Computed values

formula; symmetry; system; functional; remark; ΔE vs. I4̄ order [meV atom⁻¹]
Ga2Sn4BiAs; P1; -; SG4; doubtful: it includes the strain energy of another functional's geometry; 2.083
Cd2 Ge1 P4 Sn1; Aem2; -; HSE06; doubtful: it includes the strain energy of another functional's geometry; 32.22
MgBeSnPbP4; Ama2; -; SCAN; doubtful: it includes the strain energy of another functional's geometry; 27.27
Cu2ZnGeTe4; Fmm2; -; HSE12s; doubtful: it includes the strain energy of another functional's geometry; 4.242
As4 Ge1 Sn1 Zn2; Fmm2; -; PBEsol; -; 4.818
Cd1 Hg1 S4 Zn2; P1; -; N12; doubtful: it includes the strain energy of another functional's geometry; 13.06
Ag2 Al1 Te4 Zn1; Aem2; -; r²SCAN+SOC; doubtful: it includes the strain energy of another functional's geometry; 12.53
Be1 Cu2 Ge1 S4; Fmm2; -; B3PW91; doubtful: it includes the strain energy of another functional's geometry; 31.83
Cd2 Ge1 Se4; Ama2; -; LDA; doubtful: it includes the strain energy of another functional's geometry; 103.3
Ag2 Be1 Ge1 Se4; Aem2; -; r²SCAN; -; 84.15
C4 Ge2 Si1 Sn1; I4̄2m; -; r²SCAN; -; -14.82
Ag2 Mg1 Sn1 Te4; Aem2; -; SCAN; doubtful: it includes the strain energy of another functional's geometry; 4.438
As4 Mg1 Sn2 Zn1; Fmm2; -; WC; doubtful: it includes the strain energy of another functional's geometry; 7.983
Ag2 B1 Ga1 Se4; I4̄2m; -; WC; doubtful: it includes the strain energy of another functional's geometry; 61.15
Cs1 O4 Rb2 Re1; P4̄2₁m; -; HSE06; doubtful: it includes the strain energy of another functional's geometry; -2.934
BeZnGe2N4; I-42m; -; RPA@r²SCAN; -; -4.152
CuHg2GaS4; Aem2; -; r²SCAN; -; 8.018
Ag1 Nb1 O4 Zn1; C2; atomic ordering with C2 symmetry; PBEsol; -; -8.172
Ag2 As1 Cu1 S4; Fmm2; -; r²SCAN; -; 31.43
NaAgIn2Se4; Ama2; -; HSE06; doubtful: it includes the strain energy of another functional's geometry; 74.62
Al1 Bi1 Ga2 N4; Fmm2; -; r²SCAN; -; -7.022
Ca1 Mg1 P4 Pb2; I4̄2m; -; r²SCAN; -; 24.69
Al4 S1 Se1 Si2; I4̄2m; -; HSE06; -; 15.56
As4 Hg1 Mg1 Si2; Fmm2; -; PBEsol; -; 82.03
As4 Cd2 Si1 Sn1; Fmm2; -; PET-OMAD-S (machine-learned potential); -; 33.20
Ag1 Al2 Cu1 Te4; P1; -; HSE06; doubtful: it includes the strain energy of another functional's geometry; 55.62
Be1 Li2 Si1 Te4; P1; -; HSE12s; doubtful: it includes the strain energy of another functional's geometry; 116.9
Ag1 Cu1 I4 Mg1; Ama2; -; MS2; doubtful: it includes the strain energy of another functional's geometry; 7.201
Ag2ZnCl4; Fmm2; -; vdW-DF2; doubtful: it includes the strain energy of another functional's geometry; 13.92
Cu1 Ga1 Hg2 Se4; Ama2; -; mBEEF; doubtful: it includes the strain energy of another functional's geometry; 9.339
Ag1 Bi1 Se4 Si1; P1; -; PBEsol; -; -3.395
InGa2AlSb4; Aem2; -; rSCAN; doubtful: it includes the strain energy of another functional's geometry; 2.039